formula  symmetry  case  theory  remark  result  observed
Mn2ZnAl  P4/mmm  -  LDA  -  magnetic moment per atom 1.19 μB per atom  -
B2Al2P3As  #38  -  PBE  -  directionally averaged hole effective mass (harmonic mean) 0.300 mₑ  -
Cd2TeSe  P-4m2  -1.5% biaxial strain in the (001) plane  HSE06  -  computed smallest valence-to-conduction band gap at the same k-point 1.239 eV  -
rock-salt indium nitride  #225  -  PBEsol  -  Debye temperature derived from elastic moduli 501.1 K  InN (wurtzite, P63mc): Debye temperature 660 K (calorimetric, calorimetry)
Cd3ZnSe4  P21  +1% uniaxial strain along [001]  r2SCAN  -  maximum distance from Se to its first-shell neighbors 2.683 Å; mean ε_trans -0.356 %  -
MgGeO2  Pmn21  -  SevenNet-0 (machine-learned potential)  doubtful: it relaxed to a cell whose proportions differ from the given one's by over 8%  E_f -1.76 eV per atom  -
K3TaNb2O9  #123  +1.12% [001]/[110] shear strain  PBEsol  -  total energy per atom referenced to zero strain -1.136 meV/atom; stress in shear 1.058 GPa  -
HfNbIr2O8  #12  -  PBEsol  without LO-TO splitting  highest phonon wavenumber at q = 0 (without LO–TO splitting) 757 1/cm  -
Ni3Si  Pm-3m  -  PBEsol  -  average Fermi velocity 1.681 10⁵ m/s  -
In3AlB2N6  Cm  -  HSE06  -  computed band gap E_g 1.73 eV  -
BaCl2  Pnma  -2.25% biaxial strain in the (100) plane  PBEsol  -  computed smallest valence-to-conduction band gap at the same k-point 4.697 eV  -
T′-lanthanum cuprate  #139  +1.5% [100]/[001] shear strain  PBEsol  -  ⟨d_NN⟩ 2.191 Å; shortest bond length from Cu to its first coordination sphere 1.981 Å; maximum distance from Cu to its first-shell neighbors 1.981 Å  -